DFT results

HfSiO4 (space group I41/amd), +1.5% shear strain between [110] and [001] by PET-OMAD-S (machine-learned potential) -> total energy per atom referenced to zero strain 0.806 meV/atom, σ_shear 1.616 GPa
hexagonal intermetallic MnFe2Co (space group P-6m2) by PET-OMat-S (machine-learned potential) (remark: without LO-TO splitting) -> highest-frequency Γ mode without LO–TO splitting 278 1/cm
tetragonal Ba2PbSnO6 (barium lead tin oxide) (space group P4/mmm) by PBEsol -> cell parameter a 4.203 Å, unit cell dimension c 8.417 Å, crystallographic density Dx 7.779 g/cc, mean nearest-neighbour (NN) spacing 2.249 Å
orthorhombic IrPtO4 (iridium platinum oxide) (space group Pmmm), (001) plane strained biaxially by -0.5% by PBE -> cell parameter a 3.197 Å, b 6.407 Å, unit cell dimension c 6.475 Å, crystallographic density Dx 11.30 g/cc, mean nearest-neighbour (NN) spacing 1.987 Å, shortest Pt–X distance (X in the first shell) 1.991 Å
MgMn4S6 (space group R-3), -2.4% biaxial strain in the (0001) plane by PBEsol -> net magnetic moment μ 0.03 Bohr magnetons per atom
fcc Pd by PBEsol -> C44 78.79 GPa [lab value: C44 71.2 GPa (single crystal)]
CdCu5 (space group P6/mmm) by PET-OMAD-S (machine-learned potential) -> volume 13.5 Å^3/atom
tetragonal CsKCdSe2 (cesium potassium cadmium selenide) (space group P-4m2) by LDA -> directionally averaged hole effective mass (harmonic mean) 1.007 m_e, Hill shear modulus 9.21 GPa, polycrystalline Young's modulus (Hill) 25.08 GPa, C11 41.46 GPa, C12 21.51 GPa